Computed values

| compound | space group | system | theory | remark | result |
|---|---|---|---|---|---|
| 4H-SiC | P63mc | B on C's site next to interstitial F, 4H polytype, charge -1, spin 1/2, on the quasi-cubic site of C, about Cs symmetry, nucleus: B with 4 Si at 1.91 to 2.03 Å and 1 F at 2.14 Å, part of the defect and with the most spin | PBEsol on HSE06 geometries | this charge is never the stable one | isotropic hyperfine parameter a for ¹¹B 27.4 MHz; dipolar hyperfine coupling T of ¹¹B (A∥ = a_iso + 2T) 26.0 MHz; ¹¹B quadrupolar coupling constant C_Q 1.84 MHz; spin density integrated over the atom's Voronoi cell 0.369 electrons |
| o-HfO2 | Pca2_1, no. 29 | N-Al pair (N(O)–Al(Hf)), charge +3, spin 1/2, on the O site with 3 Hf at a mean 2.10 Å, about C1 symmetry, nucleus: O with 1 N at 1.35 Å and 2 Hf at 2.21 to 2.29 Å, 1.35 Å from the atom with the most spin | DD-PBE0 on HSE06 geometries | the electron may be partly the host's own | ¹⁷O A_iso -11.6 MHz; A_dip(¹⁷O) (A∥ = A_iso + 2A_dip) -22.1 MHz; ¹⁷O NQCC -13.1 MHz; spin density integrated over the atom's Voronoi cell 0.119 electrons |
| the reaction SiH3CH3* → SiH2CH3* + H* on Si-terminated MnP-type RhSi(011) (axes b < a < c) precovered with 20.2 Rh per nm² | - | 1.58 nm² cell | harmonic transition-state theory on r²SCAN+rVV10//rev-vdW-DF2 | the same calculation in rev-vdW-DF2 missed its lab check on clean surfaces' barriers; it may split as it lands; the saddle has no imaginary mode on a rigid slab; the saddle is mainly another motion than the bond's breaking; further bonds break past the saddle | log10 of the forward rate coefficient in s⁻¹ at 200 °C 12.5; log10 of the forward rate coefficient in s⁻¹ at 300 °C 12.4; log10 of the forward rate coefficient in s⁻¹ at 400 °C 12.4 |
| hydroxylated α-Al2O3(0001), with 15.3 bridging OH per nm² | - | reaction O-H* + SiF4 → O-SiF3* + HF (first ligand exchange), periodic cell with a 1.37 nm² cross section | r²SCAN+rVV10 | - | ZPE correction to the activation energy relative to the adsorbed state -0.06 eV; ZPE contribution to the barrier height measured from the separated reactants -0.09 eV; ΔZPVE from isolated reactants to isolated products -0.08 eV |
| O in-diffusion at Al/Ru-terminated RuAl(110) | - | θ_O = 10.5 nm⁻² (8 atoms/cell), least-bound adatom, IS: lowest on-surface minimum, FS: lowest subsurface minimum at depth ≤ 2.15 Å, rest of the adlayer still adsorbed | rev-vdW-DF2 | not checked against measurements; the saddle leads to a state with another adatom moved | overall activation energy (no ZPE) 1.18 eV; change in the energy barrier on including zero-point energy -0.02 eV; attempt frequency ν_0 (T = 300 °C) 6.7e+12 s⁻¹ |
| hydroxylated (-111) face of monoclinic-phase ZrO2 bearing 4.5 bridging OH groups per square nanometer | - | surface Zr atom (bonded to 6 O and H; 1.6 Å below the adsorbate-free surface's top heavy atom; one of 2 alike) beside intact adsorbed SiH4, adsorbed at a surface density of 0.75 × 10¹⁴ per cm² | r²SCAN ΔSCF on r²SCAN+rVV10 geometries | its lab check passed, but had no case like this; its calibration, in a metal, may not carry over; a bond of the surface opens; less sure for a transition metal in a compound | BE(Zr 3d5/2) relative to E_vac of the surface prior to adsorption (single-line experimental calibration) 186.05 eV |
| 1st TS of Al-O scission in Al2O3 wet etching (etchant HF, water solvent, cluster model AlCl2(H2O)-OAl(OH)2(H2O)) | - | 3 further explicit waters, etchant at 1 mol/L, a path on which the metal first binds the new group; at this point: Al-F forms | ωB97M-V/SMD//B3LYP-D4 | - | Wiberg bond index of the Al–O bond to the leaving group 0.45; partial charge on the central Al from IAO population analysis 1.22 e; leaving O atom charge (IAO) -0.88 e; WBI of the forming Al–F bond 0.13 |
| restructured fluorinated hexagonal La2O3(0001) bearing F, with 1.7 O per nm² each replaced by 2 F | - | lateral cell area of 1.20 nm² | r²SCAN+rVV10 | from a provisional projection | ⟨ICOHP⟩ before modification (intact back bonds to F and O, surface La receiving 1 added F) -3.09 eV; mean ICOHP of the unbroken La–F and La–O backbonds after surface modification (surface La bound to 1 of the added F atoms) -3.18 eV |
| Cl substituting for Ni at the coincidence interface of Si-terminated NiSi2(111) with O-terminated α-quartz SiO2(0001) | - | one solute atom per 0.88 nm², matched at 7:4 surface cells, rotated by 19.1°, SiO2 strained by 2.4% and 2.4% | r2SCAN meta-GGA | this method missed its lab check; an idealized interface, with no sites tried inside the SiO2; the partner has distorted; a lower, rearranged form isn't counted; the conductor would break within itself first; the bare oxygen-rich face may have a lower form | ΔW_sep per solute atom (Rice-Wang), solute on the NiSi2 fracture surface, negative for embrittlement -1.25 eV; change in work of separation per unit area, solute on the NiSi2 fracture surface -0.23 J/m² |
| P(CH3)2 on the θ-CuAl2(101) surface terminated by Al and Cu | - | - | RPBE//rev-vdW-DF2 | the same calculation in rev-vdW-DF2 missed its lab check | formation energy E_f with respect to gaseous CH4, PH3 and H2 0.67 eV |
| rutile SnO2 | - | Zn-Al pair (Zn(Sn)–Al(Sn)), global-minimum configuration found for each charge state | DD-r²SCAN | the supercell may bias an open shell's anisotropy; not checked against measurements | lowest eigenvalue of the elastic dipole tensor in charge state -2, with the Fermi level at the VBM (positive for lattice expansion) -12.2 eV; P_2 (principal elastic dipole components ordered P_1 ≤ P_2 ≤ P_3, positive = expansive), q = -2, E_F = E_VBM -8.2 eV; P_1 in the -2 charge state for E_F = E_v (elastic dipole principal values ordered P_1 ≥ P_2 ≥ P_3, positive for dilatation of the crystal) -2.0 eV |
| MoO(NH2)3Cl···NH3 precursor complex on the gas-phase protolysis pathway to MoO(NH2)4 + HCl | - | multiplicity: singlet | PBE0-D3(BJ)//ωB97X-D3(BJ) | not checked against measurements | relative enthalpy at 298 K (vs. separated reactants) -32.7 kJ mol⁻¹ |
| cubic VC | Fm-3m, no. 225 | B interstitial (B(i)), B incorporated from B2H6 with loss of H2, at its preferred site coordinated to 4 C and 4 V | PBEsol on rescaled r²SCAN geometries | not checked against measurements; run without spin, though r2SCAN would give the crystal moments | dissolution energy neglecting zero-point vibrations 1.64 eV; E_sol incl. r2SCAN ZPE 1.34 eV |
| gaseous CF3NF2 | - | name: pentafluoromethylamine | binary-encounter-Bethe (BEB) theory on G0W0 levels//ωB97X-D3(BJ) | not checked against measurements | electron ionization (EI) cross-section peak energy 120 eV |
| *HCHO → *CH2 + *O on Ir(111) predosed with chlorine to 7.8 atoms nm⁻² | - | simulation cell of 1.03 nm² in the surface plane | harmonic transition-state theory on rev-vdW-DF2 | this method missed its lab check on clean surfaces' barriers; the layer rearranges into a higher form than its reference, and a lower one may exist; the barrier may be too high, as the path starts above the reactants' lowest state; the search may have missed a lower arrangement of the layer; a lower path, on which other bonds change too, may exist | lg(k_rev/s⁻¹) at 300 °C, site-normalised, unit coverages 1.5 |
| near-interface C_O plus H in an a-Al2O3/a-InGaZnO4 stack | - | 1.2 angstroms inside the InGaZnO4 (amorphous) from interface 1 | TASK | one site in one model; one charge is only metastable; the passivant doesn't stay bonded at the defect; includes a wider rearrangement of the stack; its depth differs with its charge; the same calculation in HSE06 missed its lab check | trap energy E_T − E_V for the +5/+4 transition, with respect to the a-InGaZnO4 valence band 4.43 eV |
| amorphous In-Ga-O with In:Ga = 1:5 | - | Ga atom (bonded to 5 O; 2.41 Å from the defect) at an O vacancy (charge 0; the missing O was bonded to 4 Ga; nearest metals Ga at 1.5 Å, Ga at 2.0 Å, Ga at 2.3 Å, Ga at 2.4 Å and Ga at 3.3 Å) | r2SCAN meta-GGA | such values missed their lab check; a learned potential made the glass | NQCC C_Q for Ga-71 -13.7 MHz; asymmetry parameter of the nuclear quadrupole interaction 0.50 |
| gaseous HfO(OH)2 | - | name: dihydroxooxohafnium | binary-encounter-Bethe (BEB) theory on G0W0 levels//ωB97X-D3(BJ) | not checked against measurements | maximum total electron ionization cross section σ_max 10.7 Å²; electron ionization (EI) cross-section peak energy 86 eV |
| hexagonal GeO2 | - | Hf-Al pair (Hf(Ge)–Al(Ge)), charge 0, spin 1/2, about C1 symmetry, nucleus: Ge with 4 O at 1.73 to 1.75 Å, 3.62 Å from the atom with the most spin | HSE06 hybrid DFT | HSE06, which gave the structure, may spread the hole too far; the isotropic part lacks core polarization | ⁷³Ge isotropic HF parameter a 7.23 MHz; ⁷³Ge dipolar hyperfine constant T (A∥ = a_iso + 2T) -0.11 MHz |
| amorphous In-Ga-Zn oxide (In:Ga:Zn = 2:1:3) | - | O atom (of a hydroxyl; neighbours Zn at 2.05 Å (which has 5 O), Zn at 2.06 Å (5 O), In at 2.21 Å (6 O); H at 0.985 Å; 0.98 Å from the defect) at interstitial H (charge -1; as a hydroxyl; nearest metals In at 2.3 Å, In at 2.5 Å, Zn at 2.5 Å, Zn at 2.6 Å and Zn at 2.7 Å) | HSE06 on r²SCAN geometries | such values missed their lab check; a learned potential made the glass; metals trap two of the electrons, and in HSE06 such forms are almost never as stable as charge +1 | ¹⁷O NMR quadrupolar coupling parameter C_Q -5.40 MHz; asymmetry parameter of the nuclear quadrupole interaction 0.17 |
| NiAl(110) with a terrace Br coverage of 1.1 nm⁻² | - | etch step *Ni + *Br → NiBr(g) (the Ni is an adatom, and takes Br from the terrace), lateral cell area of 0.92 nm² | r²SCAN+rVV10 | another form of the site takes a further ligand with no barrier | ΔZPE‡ -0.01 eV |
| Mo(OH)Cl4* → MoCl4* + OH* on Si-terminated Mo5Si3(110) | - | - | optB88-vdW//rev-vdW-DF2 | this method puts whole depositions too far uphill; a bond is so stretched that an adsorbate may be little more than its pieces | ΔE of reaction with adsorbates at infinite separation -0.48 eV |
| tetragonal AlTiN2 | I4_1/amd, no. 141 | interstitial Cl diffusion, resting configuration: Cl substituting for N, displaced N atom pushed off its site, maximum-diffusivity direction within the (001) plane, P_HCl = P_H2 = 1 bar, dilute solution assumed, no compound formed | RPBE + harmonic transition-state theory on rescaled r²SCAN geometries and vibrations | not checked against measurements; the small cell strains the interstitial, raising its energy; the small cell strains the saddle, raising its energy; a lower path may have been missed | log₁₀ of the permeability Φ (atoms m⁻¹ s⁻¹) at 100 °C -137.6; log₁₀ of the permeability Φ (atoms m⁻¹ s⁻¹) at 400 °C -68.9; log₁₀ of the permeability Φ (atoms m⁻¹ s⁻¹) at 800 °C -37.0 |
| hydrogen interstitial near the interface between orthorhombic Hf0.5Zr0.5O2(100) and amorphous Al2O3 | - | 1.4 Å into the orthorhombic Hf0.5Zr0.5O2 from interface 1, bonded to 1 O + 1 Zr at charge +1, bonded to 2 Hf + 1 Zr at charge -2 | HISS | one site in one model; shallow levels aren't counted | most stable charge state for E_F at the valence band maximum of orthorhombic Hf0.5Zr0.5O2 1 e; lowest-formation-energy charge state at the CBM of orthorhombic Hf0.5Zr0.5O2 -1 e |
| ZnO(0001) (wurtzite, hydroxylated, 5.6 bridging OH/nm²) | - | surface Zn atom (bonded to 3 O, and to I of the adsorbate; 1.2 Å below the adsorbate-free surface's top heavy atom; one of 2 alike) beside reacted SiH2I2 (split into SiH2 (on O) and 2 × I (on Zn)), adsorbed at a surface density of 0.92 × 10¹⁴ per cm² | r²SCAN ΔSCF on r²SCAN+rVV10 geometries | its lab check passed, but had no case like this; the slab has an unscreened polarization field; other products may be lower | final-state relaxation term in BE(Zn 2p3/2) − BE(substrate Zn 2p3/2) -0.12 eV |
| Ba/W co-doped orthorhombic Pbcn Hf0.5Zr0.5O2 with 3.12% Ba and 3.12% W on the cation sites | - | stress-free, Hf15Zr15BaWO64 SQS supercell, one configuration | HSE06 on r²SCAN+rVV10 geometries | not checked against measurements | E − E_Pca2_1 -7.6 meV per formula unit |
| non-crystalline In–Ga–Zn oxide with [In]:[Ga]:[Zn] = 1:1:4 | - | Ga atom (bonded to 4 O at 1.84 to 1.88 Å) (the lower in coupling of 2 such), defect-free quenched configuration #6 | HSE06 on r²SCAN geometries | such values missed their lab check; a learned potential made the glass | NQCC C_Q for Ga-71 10.3 MHz |
| MgO | - | Al interstitial (Al(i)), 1×10²⁰ cm⁻³ of defects in the +1 charge state, neglecting phonon-carrier scattering | PBEsol (partly with r²SCAN force constants) + T-matrix and Boltzmann transport | the same calculation in r2SCAN missed its lab check on dopants that give free carriers; the defect's scattering is probably a little low | thermal conductivity (lattice part, 200 K) 40.4 W m-1 K-1; thermal conductivity (lattice part, 400 K) 24.4 W m-1 K-1; thermal conductivity (lattice part, 600 K) 17.4 W m-1 K-1 |
| second transition state in the aqueous oxidation of the Ge-Ge bond of Ge(OH)2F-GeH3 (a cluster model of germanium) by H2O2 | - | 3 further explicit waters, etchant at 1 mol/L, multistep oxidation; at this point: Ge-O forms, Ge-Ge breaks, O-O breaks and H transfer | ωB97M-V/SMD//B3LYP-D4 | - | Wiberg index of the scissile Ge–Ge bond to the leaving group 0.66; partial charge on the central Ge from IAO population analysis 1.46 e; leaving Ge atom charge (IAO) 0.34 e |
| HfZrO4 | Pc | Al on Zr's site next to interstitial H, net spin 1 μB at charge +1 and 0 μB at charge 0 | HISS | the same atoms are lower as another defect; the host itself traps this carrier about as well; this method missed its lab check | charge-state transition level (0/+) referenced to the VBM 1.02 eV; charge-state transition level (0/+) under the CBM 5.48 eV |
| reaction MoH2Cp2* → MoHCp2* + H* on Mo(110) precovered with 11.4 O per nm² | - | simulation cell of 1.75 nm² in the surface plane | harmonic transition-state theory on rev-vdW-DF2 | this method missed its lab check on clean surfaces' barriers; the layer has a lower arrangement that the search missed; the barrier may be far too high, as the path may not begin at the reactant's lowest pose; the layer rearranges into a higher form than its reference, and a lower one may exist; only an estimate, as no saddle converged; may be too fast, as any rise to the separated fragments isn't counted | common logarithm of the reaction probability per surface collision from the gas phase at 300 °C, layer blocking not included 0.0 |
| amorphous Ga-Zn oxide (Ga:Zn = 1:1) | - | Ga atom (bonded to 4 O; 3.53 Å from the defect) (the higher in coupling of 2 such) at an O vacancy with one H 2.4 Å away (charge -1; as H on metal; the missing O was bonded to 1 Ga and 2 Zn; the metals nearest to the vacant site are Ga at 1.4 Å, Zn at 1.6 Å, Zn at 1.7 Å, Ga at 3.3 Å and Ga at 3.4 Å) | LAK on r²SCAN geometries | such values missed their lab check; a learned potential made the glass; metals trap two of the electrons | NQCC C_Q for Ga-71 15.9 MHz |